Compound, System, Theory, Remark, Stable charge across the gap of In0.5Ga0.5As [e]
Ga dangling bond (backed by two As and one O) with added F near the interface of Al2O3 on cation-terminated In0.5Ga0.5As(001), "0.4 Å deep in In0.5Ga0.5As, from interface 1 at its cation-terminated top (001) face bordering Al2O3", HSE06, one site in one model; shallow levels aren't counted; a lower structure may be missing, 0.00